With HSE06 at r2SCAN's lattice, we obtain for the P_Te–V_Te center in zinc-blende CdTe (defect charge +1, Cs point symmetry) a mean P–Cd distance over 4 neighbors of the defect P atom in a 64-site cell with one k-point of 2.504 Å.